| Crystal | Case | Theory | Remark | Result |
|---|---|---|---|---|
| amorphous In-Ga-Zn oxide (In:Ga:Zn = 1:4:1) | O atom (bonded to 2 Ga and 1 Zn; 2.48 Å from the defect) at an O vacancy holding two H (charge 0; as two H on metals; the missing O was bonded to 2 Ga and 1 Zn; nearest metals Ga at 1.8 Å, Ga at 2.4 Å, Zn at 2.6 Å, Ga at 3.0 Å and Ga at 3.6 Å) | r2SCAN meta-GGA | such values missed their lab check; a learned potential made the glass; includes a lasting rearrangement of the glass | C_Q (e²qQ/h) of ¹⁷O 4.10 MHz; η (EFG) 0.67 |
| amorphous ternary oxide containing indium and gallium in a mole ratio of 2 to 1 | O atom (bonded to 5 In; to 4 In without the defect; 3.93 Å from the defect) at interstitial H (charge +1; as a hydroxyl; nearest metals In at 2.5 Å, In at 2.6 Å, Ga at 2.6 Å, In at 3.0 Å and In at 3.3 Å) | LAK on r2SCAN geometries | such values missed their lab check; a learned potential made the glass | C_Q (e²qQ/h) of ¹⁷O 2.79 MHz |
| amorphous ternary oxide containing indium and zinc in a mole ratio of 1 to 3 | O atom (bonded to 1 In and 4 Zn; 3.24 Å from the defect) at an O vacancy with one H 2.4 Å away (charge -1; as H on metal; the missing O was bonded to 1 In and 3 Zn; the metals nearest to the vacant site are In at 1.7 Å, Zn at 1.8 Å, Zn at 2.0 Å, Zn at 2.3 Å and In at 3.3 Å) | HSE06 on r2SCAN geometries | such values missed their lab check; a learned potential made the glass; it may ionize in a larger cell; metals trap two of the electrons, and in HSE06 such forms are almost never as stable as charge +1 | C_Q (e²qQ/h) of ¹⁷O 2.51 MHz |
| amorphous InGaZnO_x (In/Ga/Zn molar ratio 5/1/6) | O atom (bonded to 3 In at 2.09 to 2.13 Å), quenched, defect-free, sample ID 6 | HSE06 on r2SCAN geometries | such values missed their lab check; a learned potential made the glass | C_Q (e²qQ/h) of ¹⁷O 4.53 MHz |
| amorphous In-Ga-Zn oxide (In:Ga:Zn = 1:3:6) | O atom (bonded to 1 Ga and 2 Zn at 1.82 to 1.93 Å), defect-free, quenched sample 6 | r2SCAN meta-GGA | such values missed their lab check; a learned potential made the glass | C_Q (e²qQ/h) of ¹⁷O 4.88 MHz; η (EFG) 0.24 |
| amorphous In-Ga oxide (In:Ga = 1:2) | O atom (bonded to 1 In and 2 Ga; 2.63 Å from the defect) at interstitial H (charge -1; as a hydroxyl; nearest metals Ga at 2.5 Å, Ga at 2.6 Å, In at 2.8 Å, In at 3.0 Å and In at 3.1 Å) | LAK on r2SCAN geometries | such values missed their lab check; a learned potential made the glass; metals trap two of the electrons, and in HSE06 such forms are almost never as stable as charge +1; includes a lasting rearrangement of the glass | C_Q (e²qQ/h) of ¹⁷O 5.16 MHz |
| amorphous ternary oxide containing indium and gallium in a mole ratio of 1 to 1 | O atom (bonded to 1 In and 2 Ga; 2.91 Å from the defect) at an O vacancy holding one H (charge +1; as H on metal; the missing O was bonded to 2 In and 2 Ga; nearest metals Ga at 1.6 Å, In at 2.2 Å, In at 2.3 Å, Ga at 2.6 Å and Ga at 3.6 Å) | HSE06 on r2SCAN geometries | such values missed their lab check; a learned potential made the glass | C_Q (e²qQ/h) of ¹⁷O 6.24 MHz |
| amorphous ternary oxide containing gallium and zinc in a mole ratio of 5 to 1 | O atom (bonded to 3 Ga; to 2 Ga without the defect; 3.09 Å from the defect) at an O vacancy with one H 2.0 Å away (charge -1; as H on metal; the missing O was bonded to 3 Ga; the metals nearest to the vacant site are Ga at 1.2 Å, Ga at 1.5 Å, Ga at 2.9 Å, Ga at 3.3 Å and Ga at 3.5 Å) | HSE06 on r2SCAN geometries | such values missed their lab check; a learned potential made the glass; metals trap two of the electrons; includes a lasting rearrangement of the glass | C_Q (e²qQ/h) of ¹⁷O 6.23 MHz |
| amorphous ternary oxide containing indium and gallium in a mole ratio of 1 to 5 | O atom (bonded to 1 In and 2 Ga; 3.57 Å from the defect) at an O vacancy (charge 0; the missing O was bonded to 1 In and 2 Ga; nearest metals Ga at 1.6 Å, Ga at 2.1 Å, In at 2.2 Å, Ga at 3.0 Å and Ga at 3.3 Å) | r2SCAN meta-GGA | such values missed their lab check; a learned potential made the glass | C_Q (e²qQ/h) of ¹⁷O 5.29 MHz; η (EFG) 0.74 |
| amorphous InGaZnO_x (In/Ga/Zn molar ratio 1/3/2) | O atom (bonded to 1 In, 1 Ga and 1 Zn; 3.60 Å from the defect) at interstitial H (charge +1; as a hydroxyl; nearest metals Zn at 2.3 Å, In at 2.6 Å, Ga at 2.8 Å, Zn at 2.9 Å and Ga at 2.9 Å) | HSE06 on r2SCAN geometries | such values missed their lab check; a learned potential made the glass; includes a lasting rearrangement of the glass | C_Q (e²qQ/h) of ¹⁷O 5.40 MHz |
| amorphous In-Zn oxide (In:Zn = 2:1) | O atom (bonded to 3 In; 2.58 Å from the defect) at interstitial H (charge -1; as H on metal; nearest metals Zn at 1.6 Å, Zn at 1.8 Å, Zn at 2.9 Å, In at 2.9 Å and In at 3.1 Å) | r2SCAN meta-GGA | such values missed their lab check; a learned potential made the glass; usually not the lowest form at this charge | C_Q (e²qQ/h) of ¹⁷O 6.33 MHz; η (EFG) 0.35 |
| amorphous ternary oxide containing gallium and zinc in a mole ratio of 1 to 5 | O atom (bonded to 1 Ga and 3 Zn; 3.32 Å from the defect) at interstitial H (charge -1; as a hydroxyl; nearest metals Zn at 2.2 Å, Zn at 2.3 Å, Zn at 2.3 Å, Zn at 2.4 Å and Zn at 2.5 Å) | HSE06 on r2SCAN geometries | such values missed their lab check; a learned potential made the glass; it may ionize in a larger cell; metals trap two of the electrons, and in HSE06 such forms are almost never as stable as charge +1 | C_Q (e²qQ/h) of ¹⁷O 3.38 MHz |